{"compound": "MnS", "space_group": "Cmc21", "system": "-1.5% [100] uniaxial strain", "method": "MACE-MPA-0 (machine-learned potential)", "energy relative to the unstrained cell [meV/atom]": 0.398, "uniaxial stress, positive in tension [GPa]": -0.368}